Simulation summary

BI$_3$(ads) on Mo(111) was studied in detailed balance with unit sticking on optB88-vdW//rev-vdW-DF2 (remark: the same calculation in rev-vdW-DF2 missed its lab check on binding energies), where its log10 of the desorption rate constant in s⁻¹ (200 °C) equals -10.0, its log10 of the desorption rate constant in s⁻¹ (300 °C) equals -5.6 and its log10 of the desorption rate constant in s⁻¹ (400 °C) equals -2.5.

Within r²SCAN+rVV10, a free-standing (011) slab of polar orthorhombic (Pca21) ZrO$_2$ with 8 cation layers (polar axis c, 1×2 cell, with 1 × (F⁻ added on the positive face and O replaced by F on the negative face) per 76 Å² cell) (remark: not checked against measurements; it may have no barrier to the lower form; only metastable) is found to have a spacing between cation layers 1 and 2 (counted from the polarization's positive face) of 1.459 Å, a spacing between cation layers 2 and 3 (counted from the polarization's positive face) of 1.954 Å, a spacing between cation layers 3 and 4 (counted from the polarization's positive face) of 1.770 Å, a spacing between cation layers 4 and 5 (counted from the polarization's positive face) of 1.849 Å, a spacing between cation layers 5 and 6 (counted from the polarization's positive face) of 1.752 Å and a spacing between cation layers 6 and 7 (counted from the polarization's positive face) of 1.956 Å.

Within PBEsol with spin–orbit coupling + Landauer transport, the Σ = 11 (113) symmetrical [1$\bar{1}$0] tilt boundary in f.c.c. iridium (remark: the same calculation in r2SCAN missed its lab check) is found to have a specific resistance of 0.331 fΩ m², a mean electron reflection probability of 39.1 % and a Landauer conductance per area of 1.181 ×10¹⁵ S/m².

One Kr atom in a-HfSiO$_4$ (at one cell's lowest site, centred 3.32 Å from the nearest atom of the undisturbed glass, closest contact Kr to O 3.38 Å, at rest) was studied in r²SCAN+rVV10 (remark: a learned potential made the glass), where its Bader charge of Kr equals 0.01 e, its largest displacement of an atom of the glass equals 0.08 Å and its strain energy of the glass equals 0.00 eV.